[r2SCAN ΔSCF on r2SCAN+rVV10 geometries] Ir(111), with a quarter layer of O in fcc hollows (2×2), Cl atom (bonded to Ir of the surface) of reacted SOCl2 (split into ClOS (on Ir and O) and Cl (on Ir)), coverage 0.98 per nm² (remark: not checked against measurements; other products may be lower): BE(Cl 2p3/2) + Φ(adsorbate-free surface) − BE(Cl 2p3/2, Cl bonded to S in SOCl2 gas) = -3.20 eV, Cl 2p3/2 BE shift, initial-state part (adsorbate-free surface WF added, reference: Cl bonded to S in gas-phase SOCl2) = -0.14 eV, Cl 2p3/2 BE shift due to final-state effects, referenced to Cl bound to S in SOCl2 vapor (WF of the adsorbate-free surface added to the BE) = -3.06 eV
[PBEsol ΔSCF on r2SCAN+rVV10 geometries] Ru(0001) with one hcp-bound O atom per four top-layer Ru atoms (2×2 periodicity), Cl atom (bonded to Nb; one of 2 alike) of intact adsorbed NbCl5, coverage = 0.99/nm2 (remark: not checked against measurements): ΔEB(Cl 2p3/2) + Φ(adsorbate-free surface), relative to the average over 5 Cl bonded to Nb in gaseous NbCl5 = -2.87 eV
[r2SCAN ΔSCF on r2SCAN+rVV10 geometries] fluorinated hexagonal (wurtzite) ZnO(10-10) with a surface F density of 11.9 nm⁻², Cl atom (in AlCl2; bonded to Al; Cl-Al 2.16 Å) of reacted AlCl3 (split into AlCl2 (on F and O) and Cl (on Zn)), coverage = 0.75/nm2 (remark: not checked against measurements; the surface is metastable, as it has a lower form; other products may be lower): Cl 2p3/2 BE shift (reference: Cl attached to Al in AlCl3 vapor) = -0.89 eV, Cl 2p3/2 binding-energy shift excluding final-state relaxation, relative to Cl bound to Al in gaseous AlCl3 = 0.49 eV, final-state contribution to the Cl 2p3/2 core-level shift relative to Cl bonded to Al in gas-phase AlCl3 = -1.38 eV
[PBEsol ΔSCF on r2SCAN+rVV10 geometries] α-cristobalite SiO2(101) with 4.9 NH2 per nm², Cl atom (in AlCl2; bonded to Al; one of 2 alike) of the adsorbed product of the step N-H* + AlCl3 → N-AlCl2* + HCl, coverage 0.61 per nm² (remark: not checked against measurements; one of several forms of this termination; the surface is metastable, as it has a lower form; the product may have lower forms): Cl 2p3/2 BE shift (reference: Cl attached to Al in AlCl3 vapor) = -3.05 eV
[r2SCAN ΔSCF on r2SCAN+rVV10 geometries] clean α-Al2O3(0001), Cl atom (in Cl2OW; bonded to W, and to Al of the surface) of reacted WOCl4 (split into Cl2OW (on Al and O) and 2 × Cl (on Al)), coverage = 0.73/nm2 (remark: not checked against measurements; other products may be lower): Cl 2p3/2 BE shift (reference: Cl attached to W in WOCl4 vapor) = -1.00 eV, Cl 2p3/2 binding-energy shift excluding final-state relaxation, relative to Cl bound to W in gaseous WOCl4 = -0.53 eV, final-state contribution to the Cl 2p3/2 core-level shift relative to Cl bonded to W in gas-phase WOCl4 = -0.47 eV
[HSE06 ΔSCF on r2SCAN+rVV10 geometries] clean hexagonal La2O3(0001), Cl atom (in ClF; bonded to F, and to La of the surface) of reacted ClF3 (split into ClF (on La) and 2 × F (on La)), coverage = 0.83/nm2 (remark: not checked against measurements; other products may be lower; a little less sure, as it converged slowly): Cl 2p3/2 binding energy shift relative to Cl bonded to 3 F in gas-phase ClF3 = -7.15 eV
[r2SCAN ΔSCF on r2SCAN+rVV10 geometries] hydroxylated m-HfO2(001) at a bridging OH coverage of 7.6 nm⁻², Cl atom (bonded to Si, and to Hf of the surface; accepting an H bond from O; one of 2 alike) of intact adsorbed SiCl4, coverage = 0.95/nm2 (remark: not checked against measurements): Cl 2p3/2 BE shift (reference: Cl attached to Si in SiCl4 vapor) = -2.78 eV, Cl 2p3/2 binding-energy shift excluding final-state relaxation, relative to Cl bound to Si in gaseous SiCl4 = -1.16 eV, final-state contribution to the Cl 2p3/2 core-level shift relative to Cl bonded to Si in gas-phase SiCl4 = -1.62 eV
[r2SCAN ΔSCF on r2SCAN+rVV10 geometries] amorphous Ta2O5 surface with OH at an areal density of 4.7 nm⁻², Cl atom (in Cl3Ta; bonded to Ta; accepting an H bond from O; one of 3 alike) of the adsorbed product of the step O-H* + O-TaCl4* → (O)2TaCl3* + HCl (earlier: TaCl5 binds at O-H and loses Cl as HCl), coverage = 0.79/nm2 (remark: not checked against measurements; one small patch, and a learned potential made the glass; the surface is metastable, as it has a lower form; the product may have lower forms): Cl 2p3/2 binding energy shift with respect to the mean Cl bonded to Ta in the free TaCl5 molecule (5 atoms) = -3.39 eV, initial-state part of the Cl 2p3/2 BE shift, referenced to Cl bonded to Ta in gaseous TaCl5, mean over 5 such atoms = -2.42 eV, screening-induced part of the Cl 2p3/2 core-level shift relative to the average of 5 Cl atoms bonded to Ta in free TaCl5 molecules = -0.97 eV
[PBEsol ΔSCF on r2SCAN+rVV10 geometries] bare (110)-oriented tantalum surface, Cl atom (in Cl4W; bonded to W, and to 3 Ta of the surface; one of 4 alike) of the adsorbed product of the step WCl5 → WCl4* + Cl*, coverage = 0.81/nm2 (remark: not checked against measurements; the product may have lower forms): BE(Cl 2p3/2) + Φ(adsorbate-free surface) − BE(Cl 2p3/2, Cl bonded to H in HCl gas) = -2.28 eV
[RPBE ΔSCF on r2SCAN+rVV10 geometries] bare (111)-oriented palladium surface, Cl atom (in Cl4W; bonded to W) of the adsorbed product of the step WCl5 → WCl4* + Cl*, coverage = 0.95/nm2 (remark: not checked against measurements; the product may have lower forms): BE(Cl 2p3/2) + Φ(adsorbate-free surface) − BE(Cl 2p3/2, Cl bonded to H in HCl gas) = -4.16 eV
[r2SCAN ΔSCF on r2SCAN+rVV10 geometries] bare (111)-oriented platinum surface, Cl atom (bonded to Hf, and to Pt of the surface; one of 3 alike) of intact adsorbed HfCl4, coverage = 0.94/nm2 (remark: not checked against measurements): BE(Cl 2p3/2) + Φ(adsorbate-free surface) − BE(Cl 2p3/2, Cl bonded to Hf in HfCl4 gas) = -2.33 eV, Cl 2p3/2 BE shift, initial-state part (adsorbate-free surface WF added, reference: Cl bonded to Hf in gas-phase HfCl4) = 0.51 eV, Cl 2p3/2 BE shift due to final-state effects, referenced to Cl bound to Hf in HfCl4 vapor (WF of the adsorbate-free surface added to the BE) = -2.84 eV
[CCSD(T) with a fixed core hole on r2SCAN+rVV10 geometries] gaseous dichlorodimethylsilane (SiMe2Cl2), Cl atom (bonded to Si; one of 2 alike), isolated gas-phase molecule: Cl 2p3/2 BE shift (reference: Cl attached to H in HCl vapor) = -1.46 eV